Simulation summary

1. Zr2Ti2NbN5 [C2/m, no. 12]: PET-MAD-S 1.6 (machine-learned potential) E_form -1.79 eV atom⁻¹
2. Cd2HgS2Se [P3m1], In substituting for Hg, 1 in 4: RPBE (remark: doubtful) substitutional energy -0.15 eV
3. Sn3GeSi8 [Cm, no. 8]: r2SCAN meta-GGA (remark: doubtful: it includes the strain energy of another functional's geometry) E_form 0.13 eV atom⁻¹
4. Ca2AgGa [Amm2, no. 38], (010) facet, 6.1-Å-thick slab: DFT (PBEsol) density of electronic states g(E) within roughly 0.2 eV on either side of the Fermi level 0.805 states/eV per atom
5. 1T-titanium(IV) selenide, Sc_{Ti} defect, 1-in-9 doping, with -3.6% equibiaxial strain parallel to (0001): optB88-vdW (remark: doubtful: it includes the strain energy of another functional's geometry) substitutional energy -0.18 eV
6. NaBi [P4/mmm, no. 123], Zr_{Na} defect, 1-in-16 replacement: RPBE density of electronic states g(E) within roughly 0.4 eV on either side of the Fermi level 0.400 states/eV per atom
7. NbSiC2 [P63mc]: DFT (PBEsol) density of electronic states g(E) within roughly 0.4 eV on either side of the Fermi level 0.403 states/eV per atom
8. Ta2CuS4 [P3m1, no. 156], P_{S} defect (site 3 of 4), 1-in-16 replacement: DFT (PBEsol) (remark: doubtful) density of electronic states g(E) within roughly 0.4 eV on either side of the Fermi level 0.407 states/eV per atom